Ru5Rh7 in R-3m, (0001) surface; PET-MAD, on structures that it relaxed and DFT didn't (remark: on the RuRh3 side of (0001), nearest to Rh and Ru); activation energy for dissociative chemisorption of N2(g) (ML potential energies and geometries) 1.44 eV; N2 dissociation barrier from the adsorbed state, with energies and relaxed structures from a machine-learned interatomic potential 2.15 eV; transition-state energy ETS for dissociative adsorption of N2 (ML force field for both relaxation and energies) 1.44 eV
Ba2La2Bi3 in I213, (211) surface; PET-MAD, on structures that it relaxed and DFT didn't (remark: on the second side of (211), with the saddle 0.81 eV below the gas); activation energy for dissociative chemisorption of N2(g) (ML potential energies and geometries) 0.00 eV
CeIr3B(001) slab in Cm; PET-MAD, on structures that it relaxed and DFT didn't (remark: on the CeIr2 side of (001), next to Ce and Ir); activation energy for dissociative chemisorption of N2(g) (ML potential energies and geometries) 0.58 eV; N2 dissociation barrier from the adsorbed state, with energies and relaxed structures from a machine-learned interatomic potential 1.90 eV; transition-state energy ETS for dissociative adsorption of N2 (ML force field for both relaxation and energies) 0.58 eV; co-adsorption energy of neighbouring N2 fragments from a machine-learning interatomic potential at its own optimised geometries 0.39 eV
Sr7CuBi2(110) slab in Cmc2_1; PET-MAD, on structures that it relaxed and DFT didn't (remark: on (110), with the saddle 1.15 eV below the gas); activation energy for dissociative chemisorption of N2(g) (ML potential energies and geometries) 0.00 eV
TaPd24Cu2Zn10Al11(11-20) slab in P-3m1; PET-MAD, on structures that it relaxed and DFT didn't (remark: on the TaPd12Cu2Zn4Al5 side of (11−20), next to Al, Pd and Ta); activation energy for dissociative chemisorption of N2(g) (ML potential energies and geometries) 0.37 eV; N2 dissociation barrier from the adsorbed state, with energies and relaxed structures from a machine-learned interatomic potential 1.09 eV; transition-state energy ETS for dissociative adsorption of N2 (ML force field for both relaxation and energies) 0.37 eV